Ga₃FeLa (space group Pm3̄m) was studied in r2SCAN meta-GGA, where its E_f equals -0.41 eV/atom.

Within r2SCAN+rVV10, LiHBrCl (space group Cm) is found to have an E_f of -1.15 eV/atom.

MoBaF₅ (space group P2₁2₁2₁) was studied in r2SCAN+U, where its E_f equals -3.42 eV/atom.

K2NpI2Cl4 (space group I4/mmm) was studied in r2SCAN+U, where its E_f equals -1.91 eV/atom.

Within r2SCAN meta-GGA, Pt₂IrRh₃ (space group P4/mmm) is found to have an E_f of -0.04 eV/atom.

Within r2SCAN meta-GGA, TlPdDy (space group P6̄2m) is found to have an E_f of -0.74 eV/atom.

PdIr₅W₂ (space group Amm2) was studied in r2SCAN meta-GGA, where its E_f equals -0.26 eV/atom.

Zr23S32 (space group P1) was studied in r2SCAN meta-GGA, where its E_f equals -1.81 eV/atom.